First-principles data

Task: estimate the DFT (r2SCAN) result for Ba2Al8S13 [Pm].
Answer: volume 23.3 Å³/atom

Task: estimate the DFT (r2SCAN) result for SrCa2Br2F4 [I4/mmm].
Answer: volume 19.0 Å³/atom

Q: What does r2SCAN+rVV10 give for Sr5N3 [C2/m]?
A: The volume is 25.8 Å³/atom.

Task: estimate the DFT (r2SCAN) result for Hf26Nb2Mo4C19N13 [Pmmm].
Answer: volume 11.8 Å³/atom

Task: estimate the DFT (r2SCAN) result for HgIn32Sn8S31 [P1].
Answer: volume 27.4 Å³/atom

Q: What does r2SCANh give for LaLu14AgBi16O48 [P1] (treated as non-magnetic)?
A: The volume is 15.5 Å³/atom.

Task: estimate the DFT (r2SCAN) result for CdPoO3 [R-3].
Answer: volume 14.6 Å³/atom

Q: What does DFT (r2SCAN) give for Fe3Ni4Sb4 [P-43m]?
A: The volume is 17.7 Å³/atom.

Q: What does r2SCANh give for Ca7Y5Os4O24 [P1]?
A: The volume is 12.7 Å³/atom.

Task: estimate the r2SCAN+rVV10 result for Rb3Mg3CH3Br8 [Ama2].
Answer: volume 24.9 Å³/atom

Q: What does r2SCAN+rVV10 give for Ag3TaF8 [C2/c]?
A: The volume is 13.2 Å³/atom.

Task: estimate the DFT (r2SCAN) result for Ba3Nb2VO9 [P-3m1].
Answer: volume 13.6 Å³/atom